Simulation summary

r2SCAN+rVV10 predicts that As4S3 (P21/m) has a shear modulus μ of 6 GPa and a Young's modulus of 16 GPa. DFT-r2SCAN gives La6Ir2O (P21/c) a shear modulus μ of 20 GPa and a Young's modulus of 52 GPa. r2SCAN+rVV10 predicts that CsK2P (P63mc) has a shear modulus μ of 6 GPa and a Young's modulus of 15 GPa. DFT-r2SCAN predicts that Pb2BiIn3S8 (C2/m) has a shear modulus μ of 28 GPa and a Young's modulus of 71 GPa. DFT-r2SCAN gives La2Th3Sn3B (P63/mcm) a shear modulus μ of 35 GPa and a Young's modulus of 89 GPa. DFT-r2SCAN gives PrAc2RhO7 (Cmcm) a shear modulus μ of 52 GPa and a Young's modulus of 135 GPa. DFT-r2SCAN predicts that HgSnF6 (R-3) has a shear modulus μ of 11 GPa and a Young's modulus of 27 GPa. r2SCAN+rVV10 predicts that TeS2O8 (P-1) has a shear modulus μ of 20 GPa and a Young's modulus of 46 GPa. DFT-r2SCAN predicts that Li4Mg4Pt2Au2In3Al (Cmm2) has a shear modulus μ of 40 GPa and a Young's modulus of 103 GPa. DFT-r2SCAN gives LiZnGaAs2 (Fdd2) a shear modulus μ of 46 GPa and a Young's modulus of 111 GPa. DFT-r2SCAN predicts that SnSe (P21/m) has a shear modulus μ of 14 GPa and a Young's modulus of 36 GPa. Measurements on SnSe (Pnma) find a Young's modulus of 26.4 GPa (ultrasonic pulse echo). Measurements on SnSe (α, Pnma) find a shear modulus of 16 GPa. DFT-r2SCAN gives MgTiRuSi (F-43m) a shear modulus μ of 69 GPa and a Young's modulus of 182 GPa. DFT-r2SCAN predicts that BaPb2 (Pnma) has a shear modulus μ of 12 GPa and a Young's modulus of 31 GPa. DFT-PBEsol predicts that La5Pd4S (Immm) has a shear modulus μ of 21 GPa and a Young's modulus of 57 GPa. DFT-r2SCAN predicts that NaB12 (Fm-3m) has a shear modulus μ of 79 GPa and a Young's modulus of 208 GPa. r2SCAN+rVV10 predicts that SrPb4Se5 (R-3m) has a shear modulus μ of 30 GPa and a Young's modulus of 75 GPa. DFT-r2SCAN gives CsMgBr3 (Pm-3m) a shear modulus μ of 18 GPa and a Young's modulus of 44 GPa. DFT-r2SCAN predicts that CsBiS2 (C2/c) has a shear modulus μ of 7 GPa and a Young's modulus of 17 GPa. DFT-r2SCAN gives Sr2HfTa3O7 (I4mm) a shear modulus μ of 98 GPa and a Young's modulus of 248 GPa. r2SCAN+rVV10 predicts that Sr4HfSb4 (P-43n) has a shear modulus μ of 19 GPa and a Young's modulus of 48 GPa. DFT-r2SCAN predicts that Ag2MgSiTe4 (Pmn21) has a shear modulus μ of 14 GPa and a Young's modulus of 38 GPa. DFT-r2SCAN gives Ca6SiBi2 (P21/c) a shear modulus μ of 13 GPa and a Young's modulus of 34 GPa. r2SCAN+U predicts that HfV2O6 (C2/m) has a shear modulus μ of 41 GPa and a Young's modulus of 105 GPa. r2SCAN+rVV10 gives As2TeS2 (P21) a shear modulus μ of 11 GPa and a Young's modulus of 28 GPa. DFT-r2SCAN gives Ba4Si4O11 (P21) a shear modulus μ of 29 GPa and a Young's modulus of 75 GPa. DFT-r2SCAN predicts that MgTa9MoGa (P3c1) has a shear modulus μ of 76 GPa and a Young's modulus of 200 GPa. DFT-r2SCAN gives TaMo3 (Fm-3m) a shear modulus μ of 108 GPa and a Young's modulus of 285 GPa. DFT-r2SCAN gives SrNi9 (P-1) a shear modulus μ of 29 GPa and a Young's modulus of 78 GPa. DFT-r2SCAN predicts that moganite (SiO2) has a shear modulus μ of 29 GPa and a Young's modulus of 64 GPa. When SiO2 (amorphous, fused quartz) is measured, the Young's modulus is 73 GPa. When SiO2 (amorphous, silica glass) is measured, the shear modulus is 31.2 GPa. r2SCAN+rVV10 predicts that BeZn3Al4Sb4Te4 (R3m) has a shear modulus μ of 30 GPa and a Young's modulus of 76 GPa. r2SCAN+rVV10 predicts that Bi2GaAsTe6 (R-3) has a shear modulus μ of 14 GPa and a Young's modulus of 35 GPa. DFT-r2SCAN gives RbB2AsO6 (R-3) a shear modulus μ of 45 GPa and a Young's modulus of 112 GPa.